{"formula": "Ca2Ga2O5 (calcium gallium oxide)", "sg": "No. 46", "case": "P dopant on a Ga site (P_Ga) (6-fold site), substitution level 1/8", "xc": "TM", "remark": "doubtful: it includes the strain energy of another functional's geometry", "ΔE_sub [eV]": 2.8}
{"formula": "4Hc-Se2Ta", "sg": "No. 186", "case": "W dopant on a Ta site (W_Ta) (site 1 of 2), substitution level 1/12", "xc": "r²SCAN", "remark": "doubtful: it includes the strain energy of another functional's geometry", "ΔE_sub [eV]": 1.1}
{"formula": "Ti6Ir7Al16", "sg": "Fm-3m", "case": "Cd substituting for Al (13-fold site), 1 in 16", "xc": "PET-MAD-S 1.6 (machine-learned potential)", "ΔE_sub [eV]": 1.7}
{"formula": "ZnS (zinc sulfide)", "sg": "No. 8", "case": "Ge dopant on a S site (Ge_S) (site 4 of 5), substitution level 1/20", "xc": "r²SCAN", "remark": "doubtful", "ΔE_sub [eV]": 4.4}
{"formula": "GeRhSi2Sr", "sg": "No. 107", "case": "As dopant on a Si site (As_Si), substitution level 1/10", "xc": "r2SCAN+SOC", "remark": "doubtful: it includes the strain energy of another functional's geometry", "ΔE_sub [eV]": -0.3}
{"formula": "α-N3Rb", "case": "Cs dopant on a Rb site (Cs_Rb), substitution level 1/8", "xc": "r²SCAN", "ΔE_sub [eV]": 0.0}
{"formula": "Cu3Au-type Ir3Nb", "case": "Na dopant on an Ir site (Na_Ir), substitution level 1/24", "xc": "r²SCAN", "ΔE_sub [eV]": 3.6}
{"formula": "Ba2AlTe4 (barium aluminum telluride)", "sg": "No. 11", "case": "Br dopant on a Te site (Br_Te) (site 1 of 3), substitution level 1/16", "xc": "r2SCAN+SOC", "remark": "doubtful: it includes the strain energy of another functional's geometry", "ΔE_sub [eV]": -0.9}
{"formula": "Cd4SSe2Te", "sg": "No. 121", "case": "Br dopant on a Se site (Br_Se), substitution level 1/8", "xc": "GGA-PBEsol", "ΔE_sub [eV]": 0.5}
{"formula": "CuNiIrS4", "sg": "Imma", "case": "Co substituting for Ni, 1 in 4", "xc": "vdW-DF", "ΔE_sub [eV]": -0.2}
{"formula": "Pb3S2Se2Sn", "sg": "No. 25", "case": "As dopant on a Se site (As_Se) (next to 6 Pb), substitution level 1/8", "xc": "LDA", "ΔE_sub [eV]": 1.3}
{"formula": "As2AuF12", "sg": "No. 2", "case": "Cl dopant on a F site (Cl_F) (site 5 of 6), substitution level 1/24", "xc": "OFR2", "remark": "doubtful: it includes the strain energy of another functional's geometry", "ΔE_sub [eV]": 1.2}
{"formula": "K3AlO3 (potassium aluminum oxide)", "sg": "No. 12", "case": "Cd dopant on an Al site (Cd_Al), substitution level 1/4", "xc": "r2SCAN+rVV10", "ΔE_sub [eV]": 7.2}
{"formula": "GaAs (gallium arsenide)", "sg": "No. 136", "case": "Sn dopant on an As site (Sn_As), substitution level 1/16", "xc": "vdW-DF-C09", "remark": "doubtful: it includes the strain energy of another functional's geometry", "ΔE_sub [eV]": 1.4}
{"formula": "BaAg3Sn", "sg": "I4mm", "case": "Cd substituting for Ag (5-fold site), 1 in 15", "xc": "GGA-PBEsol", "ΔE_sub [eV]": -0.3}
{"formula": "As2Sc6SeTe3", "sg": "No. 2", "case": "I dopant on a Te site (I_Te) (site 1 of 2), substitution level 1/9", "xc": "r²SCAN", "ΔE_sub [eV]": 0.9}
{"formula": "Y-Pd-Sn compound Y3Pd2Sn3", "sg": "No. 157", "case": "Pt dopant on a Pd site (Pt_Pd), substitution level 1/6", "xc": "LDA", "remark": "doubtful: it includes the strain energy of another functional's geometry", "ΔE_sub [eV]": -0.5}
{"formula": "gamma-O7Si2Y2", "case": "Sb dopant on a Si site (Sb_Si), substitution level 1/8", "xc": "GGA-PBEsol", "ΔE_sub [eV]": 6.5}
{"formula": "Mg-Pd-In compound MgPd3In3", "sg": "No. 166", "case": "Ga dopant on an In site (Ga_In), substitution level 1/12", "xc": "TM", "remark": "doubtful: it includes the strain energy of another functional's geometry", "ΔE_sub [eV]": 0.0}
{"formula": "Cu-In compound Cu7In", "sg": "No. 225", "case": "Fe dopant on a Cu site (Fe_Cu) (next to 10 Cu and 2 In), substitution level 1/28", "xc": "GGA-PBEsol", "ΔE_sub [eV]": 0.7}
{"formula": "L12 TaCo3", "sg": "Pm-3m", "case": "Mo substituting for Co, 1 in 24", "xc": "GGA-PBEsol", "ΔE_sub [eV]": 1.3}
{"formula": "Ti3SnO8 (titanium tin oxide)", "sg": "No. 3", "case": "As dopant on an O site (As_O) (site 2 of 4), substitution level 1/16", "xc": "r²SCAN", "ΔE_sub [eV]": 7.8}
{"formula": "AgCNO", "sg": "No. 11", "case": "Cd dopant on an Ag site (Cd_Ag), substitution level 1/8", "xc": "LDA", "remark": "doubtful: it includes the strain energy of another functional's geometry", "ΔE_sub [eV]": 0.2}
{"formula": "VCr2AlB4 (vanadium chromium aluminum boride)", "sg": "No. 47", "case": "W dopant on a vanadium site (W_V), substitution level 1/4", "xc": "r²SCAN", "ΔE_sub [eV]": 1.6}
{"formula": "Ge3Se2Sn3Te4", "sg": "No. 1", "case": "Ga dopant on a Ge site (Ga_Ge) (site 3 of 3), substitution level 1/6", "xc": "r2SCAN+rVV10", "ΔE_sub [eV]": -0.3}
{"formula": "V-Mo compound VMo7", "sg": "No. 166", "case": "Hf dopant on a vanadium site (Hf_V), substitution level 1/4", "xc": "r²SCAN", "ΔE_sub [eV]": 0.2}
{"formula": "In2Ga4AlSb7", "sg": "Imm2", "case": "Sn substituting for Sb (next to 1 Ga and 3 In), 1 in 14", "xc": "optPBE-vdW", "ΔE_sub [eV]": 0.6}
{"formula": "Ti-Ir-Rh-In compound Ti3IrRhIn3", "sg": "No. 143", "case": "Co dopant on a Rh site (Co_Rh), substitution level 1/6", "xc": "HSE", "remark": "doubtful: it includes the strain energy of another functional's geometry", "ΔE_sub [eV]": 1.9}
{"formula": "Mg-V-Rh compound Mg3VRh4", "sg": "No. 166", "case": "Au dopant on a Rh site (Au_Rh) (next to 7 Mg, 6 Rh and 1 V), substitution level 1/16", "xc": "GGA-PBEsol", "ΔE_sub [eV]": 0.1}
{"formula": "InGaAl2N4 (indium gallium aluminum nitride)", "sg": "No. 112", "case": "Ge dopant on an In site (Ge_In), substitution level 1/4", "xc": "GGA-PBEsol", "ΔE_sub [eV]": 0.9}
{"formula": "Ba2GaAl", "sg": "R3m", "case": "Cd substituting for Ga, 1 in 7", "xc": "r2SCAN+SOC", "remark": "doubtful: it includes the strain energy of another functional's geometry", "ΔE_sub [eV]": 0.7}
{"formula": "Rb3OI", "sg": "Pm-3m", "case": "Se substituting for I, 1 in 8", "xc": "r²SCAN", "ΔE_sub [eV]": 0.8}